First-principles data

r²SCAN+rVV10//rev-vdW-DF2 predicts that the reaction SiH2* → SiH* + H* on Mo(110) (remark: the same calculation in rev-vdW-DF2 missed its lab check) has an activation barrier from the adsorbed reactant of 0.18 eV.

optB88-vdW//rev-vdW-DF2 predicts that the fragmentation of BHN(C(CH3)(NCH(CH3)2))(CH(CH3)2) adsorbed on Co(0001) into the surface species BH and N,N'-diisopropylacetamidinate (iPr-amd: N,N'-diisopropylacetamidinate) (remark: the same calculation in rev-vdW-DF2 missed its lab check) has an activation barrier from the adsorbed reactant of 1.17 eV.

r²SCAN+rVV10//rev-vdW-DF2 gives the cleavage of adsorbed SiI2N(C(CH3)(NCH3))(CH3) into surface-bound N,N'-dimethylacetamidinate and SiI2 on the silicon-terminated (011) face of MnP-type RhSi (axes chosen so that b < a < c) (Me-amd: N,N'-dimethylacetamidinate) (remark: the same calculation in rev-vdW-DF2 missed its lab check) an activation barrier from the adsorbed reactant of 0.69 eV.

rev-vdW-DF2 predicts that the reaction SiCl4* → SiCl3* + Cl* on Si-terminated C49-TiSi2(021) (axes a < c < b) (remark: this method missed its lab check; DFT didn't follow the whole path) has an activation barrier from the adsorbed reactant of 0.52 eV and an energy of the transition state relative to the gas-phase reactant of 0.17 eV.

RPBE//rev-vdW-DF2 predicts that the surface reaction CHOH_ads → CH_ads + OH_ads over W(110) has an activation barrier from the adsorbed reactant of 0.03 eV.

rev-vdW-DF2 predicts that H atom transfer from adsorbed SiHI to the Si-terminated Mo5Si3(110) surface, leaving SiI* (remark: this method missed its lab check) has an activation barrier from the adsorbed reactant of 0.56 eV.

optB88-vdW//rev-vdW-DF2 predicts that splitting of chemisorbed MoOI3 into adsorbed MoOI2 and an iodine adatom on Si-terminated MoSi2(112) with the tetragonal structure (remark: the same calculation in rev-vdW-DF2 missed its lab check; the saddle has no imaginary mode on a rigid slab; the barrier may be too low, as DFT didn't follow the whole path) has an activation barrier from the adsorbed reactant of 0.31 eV.

r²SCAN+rVV10//rev-vdW-DF2 predicts that dissociative splitting of Si2(ads) to 2 Si(ads) over Al-terminated Al3Ti (110) (remark: the same calculation in rev-vdW-DF2 missed its lab check) has an activation barrier from the adsorbed reactant of 0.29 eV.